According to RPBE ΔSCF on r2SCAN+rVV10 geometries, an Al atom (bonded to C and 2 Cl, and to 2 Mo of the surface) of intact adsorbed AlMeCl2 on bare Mo(110) (coverage 0.89 per nm²) (remark: not checked against measurements; at best metastable, as a reacted form is lower) has a core-level Al 2p3/2 binding-energy shift (relative to Al bonded to C and 2 Cl in gaseous AlMeCl2, after adding the adsorbate-free surface's work function) of -3.70 eV.
According to HSE06 ΔSCF on r2SCAN+rVV10 geometries, a surface Al atom (bonded to 4 O; 1.9 Å below the adsorbate-free surface's top heavy atom) beside the adsorbed product of the step SiCl3* → SiCl2* + Cl* (earlier: Si2Cl6 dissociates at its bond to SiCl3; SiCl3 = trichlorosilyl) on Al2O3(0001) (α phase, clean surface) (adsorbate coverage of 0.73 per nm²) (remark: its lab check passed, but had no case like this; the product may have lower forms) has an Al 2p3/2 core-level shift with respect to the substrate line of 1.19 eV.
According to r2SCAN ΔSCF on r2SCAN+rVV10 geometries, a surface Al atom (bonded to 3 N, and to I of the adsorbate; level with the adsorbate-free surface's top heavy atom) beside intact adsorbed SiH2I2 on bare AlN (10-10) substrate (adsorbate coverage of 1.08 per nm²) (remark: its lab check passed, but had no case like this; at best metastable, as a reacted form is lower) has an Al 2p3/2 core-level shift with respect to the substrate line of 0.43 eV, an initial-state component of the Al 2p3/2 binding energy shift with respect to the substrate line of 0.46 eV and a relaxation contribution to the Al 2p3/2 chemical shift with respect to the substrate peak of -0.03 eV.
At the r2SCAN ΔSCF on r2SCAN+rVV10 geometries level, an Al atom (in AlCl2; bonded to 2 Cl, and to 3 O of the surface) of the adsorbed product of the step O-H* + AlCl3 → O-AlCl2* + HCl on hydroxylated (010) surface of β-Ga2O3 with OH densities of 5.8 nm⁻² (terminal) and 5.8 nm⁻² (bridging) (adsorbate coverage of 0.73 per nm²) (remark: not checked against measurements; the product may have lower forms) shows an Al 2p3/2 XPS peak shift in binding energy, referenced to Al with 3 bonded Cl neighbours in AlCl3 vapour of -2.80 eV, an initial-state term of ΔEB(Al 2p3/2) relative to Al attached to 3 Cl in AlCl3 gas of -1.71 eV and a final-state effect on the Al 2p3/2 core-electron binding energy shift from Al bonded to 3 Cl in gaseous AlCl3 of -1.09 eV.
At the HSE06 ΔSCF on r2SCAN+rVV10 geometries level, an Al atom (in C6H18AlN3; bonded to 3 N, and to Ge of the surface) of reacted Al(NMe2)3 (inserted into a surface Ge-Si bond) on H-terminated Si0.5Ge0.5(100)-(2×1) (one H per dimer atom) (adsorbate coverage of 0.82 per nm²) (remark: not checked against measurements; one random arrangement of the alloy; other products may be lower) shows a core-level Al 2p3/2 binding-energy shift (relative to Al bonded to 3 N in gaseous Al(NMe2)3) of -1.09 eV.
At the HSE06 ΔSCF on r2SCAN+rVV10 geometries level, an Al atom (bonded to O and 2 C, and to O of the surface) of intact adsorbed AlMe2(OiPr) on surface-hydroxylated m-ZrO2(-111) (4.5 OH_br/nm²) (adsorbate coverage of 0.75 per nm²) (remark: not checked against measurements; a bond of the surface opens) shows a ΔBE(Al 2p3/2) vs. Al bonded to O and 2 C in AlMe2(OiPr) gas of -1.63 eV.
At the r2SCAN ΔSCF on r2SCAN+rVV10 geometries level, an Al atom (in AlClHO; bonded to O and Cl, and to 2 O of the surface) of the adsorbed product of the step O-AlMeCl* + H2O → O-AlCl(OH)* + CH4 (earlier: AlMe2Cl monomer binds at O-H and loses Me as CH4) on hydroxylated hexagonal La2O3(0001), with 10.0 OH per nm² (coverage 0.83 per nm²) (remark: not checked against measurements; one of several forms of this termination; the surface is metastable, as it has a lower form; the product may have lower forms; a little less sure, as it converged slowly) shows an Al 2p3/2 core-level shift (CLS) referenced to Al coordinated by 2 C and Cl in the free AlMe2Cl molecule of -2.98 eV and a ΔEFS(Al 2p3/2) vs. Al(2 C, Cl) in AlMe2Cl(g) of -1.03 eV.
At the PBEsol ΔSCF on r2SCAN+rVV10 geometries level, a surface Al atom (bonded to 6 Ru and 3 Al, and to C and 2 Co of the adsorbate; level with the adsorbate-free surface's top heavy atom) beside intact adsorbed dicobalt hexacarbonyl tert-butylacetylene on bare RuAl (110) substrate (adsorbate coverage of 1.00 per nm²) (remark: its lab check passed, but had no case like this; partly dissociated, with a bond stretched by over 18%; at best metastable, as a reacted form is lower) shows an Al 2p3/2 core-level shift with respect to the substrate line of 0.48 eV.